Computed values

## otherwise H-terminated Si(111), reaction AsH2C(CH3)3(g) → AsHC(CH3)3* + H* (dissociative adsorption) at two neighbouring top atoms (bare Si and bare Si), 1.15 nm² cell
r²SCAN+rVV10 results
TS distance between the As and Si atoms that become bonded: 2.38 Å
TS distance between the H and Si atoms that become bonded: 2.21 Å
TS bond length of the As–H bond that is cleaved: 1.63 Å
lower bound on the magnitude of the imaginary frequency at the transition state: 226 cm⁻¹